Within r²SCAN, a Si dangling bond with N_3 back-bonding and an added F, near the Si3N4/Al0.25Ga0.75N interface on the polar faces (1.0 Å into the amorphous Si3N4 from interface 2, the N face, (000-1), of Al0.25Ga0.75N against Si3N4) (remark: one site in one model; one charge is only metastable; the glass itself may hold the carrier; a lower structure may be missing; the carrier is trapped on other atoms nearby; the same calculation in HSE06 missed its lab check) is found to have an energy of the +1/0 transition level relative to the valence-band edge of Al0.25Ga0.75N of 0.42 eV.
a Ga dangling bond (backed by three N) with Si in place of the Ga near the interface of SiO2 on the polar faces of Al0.25Ga0.75N (0.5 Å into the Al0.25Ga0.75N from interface 1, the metal face, (0001), of Al0.25Ga0.75N against SiO2) was studied in r²SCAN (remark: one site in one model; the same calculation in HSE06 missed its lab check), where its energy of the +1/0 transition level relative to the valence-band edge of Al0.25Ga0.75N equals 2.34 eV.
Within TASK, an Al vacancy near the interface of Al2O3 on Al0.25Ga0.75N(0001) (4.1 Å into the Al0.25Ga0.75N from interface 2, the N face, (000-1), of Al0.25Ga0.75N against Al2O3, at a site bonded to 4 N) (remark: one site in one model; the same calculation in HSE06 missed its lab check) is found to have an energy of the 0/-1 transition level relative to the valence-band edge of Al0.25Ga0.75N of 0.96 eV, an energy of the -1/-2 transition level relative to the valence-band edge of Al0.25Ga0.75N of 1.47 eV and an energy of the -2/-3 transition level relative to the valence-band edge of Al0.25Ga0.75N of 1.93 eV.